formula; theory; remark; log10 of the backward rate constant in s⁻¹ (300 °C, per site at unit coverages)
Rh(cyclo-CCHCHCHCH)* → Rh* + cyclo-CCHCHCHCH* on Rh(100); harmonic transition-state theory on RPBE//rev-vdW-DF2; the saddle has no imaginary mode on a rigid slab; 11.7